DFT results

clean Ru(0001) compared with amorphous HfO$_{2}$ with an OH density of 6.7 nm⁻², initial uptake of bis(ethylcyclopentadienyl)ruthenium after the inhibitor acetylacetone (enol) (100 Pa; a layer with a one-molecule gap in each cell wherever it stays), partial pressure of the precursor: 10 Pa by transition-state theory on r2SCAN+rVV10 (no better than guessing on published processes) (remark: this method missed its lab check on sticking probabilities; first steps on ideal surfaces, not a film's selectivity; one patch of a glass that a learned potential made; this approach missed its lab check on selectivity; uptake on HfO2 is rough; uptake on Ru(0001) may be too high) → log10 uptake rate on Ru(0001) minus log10 uptake rate on HfO$_{2}$ at 150 °C 33.5, log10 uptake rate on Ru(0001) minus log10 uptake rate on HfO$_{2}$ at 250 °C 28.2, log10 uptake rate on Ru(0001) minus log10 uptake rate on HfO$_{2}$ at 350 °C 24.2